C14H14Cl2N2OZn (No. 2) (at 2 GPa) was studied in r2SCAN+D3(BJ), where its calculated E_g equals 1.95 eV.
H1 Nb1 S2 (No. 160) was studied in LDA, where its elastic tensor component C13 equals 12.62 GPa, its elastic tensor component C33 equals 51.18 GPa, its elastic tensor component C44 equals 19.42 GPa and its ν (Hill average) equals 0.224.
Within rev-vdW-DF2, VSe2 (R3m) is found to have a V/N of 19.6 Å³ per atom.
Within PBEsol, C2 Hf1 V2 (No. 44) is found to have an electronic density of states near the Fermi level (within about 0.4 eV) of 0.591 states/eV per atom and a ΔE vs. Immm order of 174.8 meV atom⁻¹.
Al2 S1 Se2 (No. 9) was studied in PBEsol, where its Hill-averaged shear modulus G_H equals 21.81 GPa, its VRH-averaged elastic modulus E equals 53.13 GPa, its ν (Hill average) equals 0.218, its longitudinal wave speed c_L in a polycrystal equals 4.200 km/s and its v_t (polycrystal) equals 2.522 km/s.
Within GFN1-xTB (tight binding), C2 N1 Ti3 (No. 71) (at 9 GPa) is found to have a V/N of 9.3 Å³ per atom.
Na2ThP2 (P-3m1) was studied in r2SCAN, where its Hill-averaged shear modulus G_H equals 33.20 GPa, its VRH-averaged elastic modulus E equals 81.95 GPa, its elastic tensor component C11 equals 112.7 GPa, its elastic tensor component C12 equals 33.52 GPa and its elastic tensor component C13 equals 29.56 GPa.
Te1 Zr2 (No. 63) (+3% biaxial strain in the (010) plane) was studied in r2SCAN, where its electronic density of states near the Fermi level (within about 0.2 eV) equals 0.646 states/eV per atom, its strain energy per atom equals 21.73 meV atom⁻¹ and its average in-plane stress (tensile positive) equals 4.920 GPa.
Within r2SCAN, Co1 Cr2 O6 Sn1 (No. 146) is found to have a max. atomic spin moment m_s of 2.900 μ_B.
Ru2 Ta1 (No. 181) (at 4 GPa) was studied in r2SCAN, where its electronic density of states near the Fermi level (within about 0.2 eV) equals 1.134 states/eV per atom.
Within SevenNet-l3i5 (machine-learned potential), Ga2 Ge1 O1 (No. 122) (remark: doubtful: it relaxed to a cell whose proportions differ from the given one's by over 8%) is found to have a formation energy of -0.52 eV/atom.
Au2 Ni1 (No. 63) was studied in LDA (remark: doubtful: it includes the strain energy of another functional's geometry), where its formation energy equals 0.12 eV/atom.